Computed values

formula; symmetry; case; theory; remark; result
nevskite (BiSe); -; lead incorporated on the bismuth sublattice (site 2 of 3), 1 in 18; PET-OMat-S+D3(BJ) (machine-learned potential); -; substitution energy -0.48 eV
NbSSe; R3m; two-dimensional (2D) nanosheet, 2 layers; vdW-DF-cx; doubtful; work function 5.86 eV
ordered Hf₀.₅Zr₀.₅O₂; P4̄2₁m; (001)-oriented surface, 6.4 Å film; HSE06@PBE; -; theoretical smallest direct gap 5.927 eV
Ta2O5; Cmmm; (010) surface, 19.4 Å film; r2SCAN meta-GGA; -; ionization potential 5.84 eV
GeSiN₂O; P2₁; (100)-oriented surface, 9.7 Å film; DFT (PBE); -; electron affinity 3.98 eV
ordered In₀.₂Ga₀.₈As; R3m; (112̄0)-oriented surface, 4.1 Å film; DFT (PBE); -; "mean distance to the nearest neighbour 2.454 Å; distance between the film's outermost nuclei 2.920 Å; shortest distance between two atoms 2.430 Å"
ThB₆; Pm3̄m; (311)-oriented surface, 3.7 Å film; r2SCAN+D4; -; surface energy 2.46 J/m²
ordered Pt₂Si₀.₅Ge₀.₅; Cmmm; -; DFT (PBE); -; density of states within about 0.4 eV of the Fermi level 0.275 states/eV per atom
ScAl3C3; P63/mmc; Pb substituting for Al (4-fold site), 1 in 24; DFT-LDA; doubtful: it includes the strain energy of another functional's geometry; substitution energy 4.03 eV
W3MoTe8; Pm; -; r2SCAN+rVV10; doubtful: it includes the strain energy of another functional's geometry; energy of formation -0.14 eV per atom
TaWS₂Se₂; P6̄m2; antimony incorporated on the selenium sublattice, 1 in 8; r2SCAN+D3(BJ); -; "lattice constant a 3.313 Å; lattice constant c 12.73 Å; mean distance from the doped site to its 3 nearest neighbours 2.777 Å; change in volume per atom 1.196 %"
ordered In₀.₅GaAl₀.₅O₃; R3; -; DFT-LDA; -; "lattice constant a 5.016 Å; lattice constant c 13.43 Å; density 6.420 g/cm³; mean distance to the nearest neighbour 1.912 Å; mean distance from Ga to its 6 nearest neighbours 1.993 Å"